At the PBEsol level, GeSi3C3Sn (Amm2) (remark: without LO-TO splitting) shows an ω_max(Γ) of 755 cm-1.

At the r2SCAN level, InAl3Ga2N6 (Cm) (-3% biaxial strain in the (001) plane) (remark: without LO-TO splitting) shows an ω_max(Γ) of 809 cm-1.

At the rVV10 level, B19 WIr (Pmma) (-2.25% biaxial strain in the (010) plane) (remark: without LO-TO splitting) shows an ω_max(Γ) of 200 cm-1.

According to PET-OMAD-S (machine-learned potential), TaTi2W3 (Amm2) (remark: without LO-TO splitting) has an ω_max(Γ) of 252 cm-1.

At the r2SCAN level, Hf2B (R3m) (remark: without LO-TO splitting) shows an ω_max(Γ) of 782 cm-1.

At the SevenNet-l3i5 (machine-learned potential) level, CaRu2SiGe (I4mm) (remark: without LO-TO splitting) shows an ω_max(Γ) of 373 cm-1.

At the HSE06 level, Zr4RuCu (Cmmm) (remark: without LO-TO splitting) shows an ω_max(Γ) of 236 cm-1.

At the PBEsol level, Pb3Ge7 (R3m) (remark: without LO-TO splitting) shows an ω_max(Γ) of 280 cm-1.

According to HSE06, SrHgSn (P63mc) (+1% uniaxial strain along [0001]) (remark: without LO-TO splitting) has an ω_max(Γ) of 137 cm-1.

According to r2SCAN, Cs2SiCl6 (Fm-3m) (remark: without LO-TO splitting) has an ω_max(Γ) of 397 cm-1.

At the LDA level, CdSiPBi (I212121) (remark: without LO-TO splitting) shows an ω_max(Γ) of 424 cm-1.

According to MACE-MPA-0 (machine-learned potential), AlB2-type YB2 (P6/mmm) (remark: without LO-TO splitting) has an ω_max(Γ) of 597 cm-1.